In$_2$Pt$_3$ (space group No. 194), Sn at the In position (site 1 of 3), substitution level 1/16 / r2SCAN+rVV10 / density of states within about 0.4 eV of the Fermi level: 0.207 states/eV per atom